Simulation summary

With HSE06//r2SCAN+rVV10, we obtain for an originally pristine α-quartz SiO2(0001) siloxane surface that has adsorbed 4.9 HBr per square nanometer (1.44 nm² supercell) (remark: a rebuilt layer, which a real surface needn't reach) a highest occupied level of the slab's upper half (relative to vacuum) of -8.34 eV and a lowest unoccupied level of the slab's upper half (relative to vacuum) of -1.32 eV.
With TASK, we obtain for the H interstitial at the a-SiO2/a-InGaZnO4 interface, structural model 2 (within amorphous SiO2, 0.4 Å off interface 2, attached to 1 O in charge state q = +1, to 1 Zn in charge state q = -1) (remark: one site in one model; a metastable level in HSE06; the H stays a proton, with its electrons on the stack's own atoms; its depth differs with its charge; the same calculation in HSE06 missed its lab check) a transition level above valence band of amorphous InGaZnO4 (0/-1) of 1.17 eV.